Calculated properties

When Al3LuO6 (R3) is calculated with PBE+D3 (remark: doubtful: it includes the strain energy of another functional's geometry), the formation energy from the elements is -3.16 eV per atom.
We ran AM05 on Bi2Te4Zn (R-3m) (remark: doubtful: it includes the strain energy of another functional's geometry) and found that its formation energy from the elements is -0.19 eV per atom.
We ran SevenNet-0 (machine-learned potential) on C3Nb4Ta2 (C2/m) (C2/m atomic arrangement with 39% mixed pairs) and found that its formation energy from the elements is -0.57 eV per atom.
We ran PBE on ordered W0.5Mo0.5Sb (P-6m2) and found that its formation energy from the elements is 0.48 eV per atom.
We ran PET-OMat-S (machine-learned potential) on Ca3LaPb8 (P-4m2) and found that its formation energy from the elements is -0.22 eV per atom.
We ran MS2 on GaSbSe2Te (R3m) (remark: doubtful: it includes the strain energy of another functional's geometry) and found that its formation energy from the elements is -0.22 eV per atom.
When Nb3WO8 (P2/m) is calculated with PBE (remark: doubtful: it includes the strain energy of another functional's geometry), the formation energy from the elements is -2.31 eV per atom.
When ordered WS0.5Se1.5 (P-6m2) is calculated with PBE (remark: doubtful: it includes the strain energy of another functional's geometry), the formation energy from the elements is -0.60 eV per atom.
When FeH4Li (Cmmm) is calculated with WC, the formation energy from the elements is 0.03 eV per atom.
We ran MACE-MPA-0 (machine-learned potential) on Cd2InPd (F-43m) and found that its formation energy from the elements is -0.15 eV per atom.
When AsGa2N (P3m1) is calculated with PBEsol+D3 (remark: doubtful: it includes the strain energy of another functional's geometry), the formation energy from the elements is -0.12 eV per atom.
When Se4V (C2/c) is calculated with rev-vdW-DF2, the formation energy from the elements is -0.41 eV per atom.
We ran PW91 on IK10N3 (P-6m2) and found that its formation energy from the elements is -0.01 eV per atom.
We ran PBEsol on AlAs4BGa2 (P3m1) and found that its formation energy from the elements is -0.10 eV per atom.
When Ag2NbZr (Amm2) is calculated with PBE, the formation energy from the elements is 0.15 eV per atom.
When GaHfLi (P-6m2) is calculated with PBE, the formation energy from the elements is -0.21 eV per atom.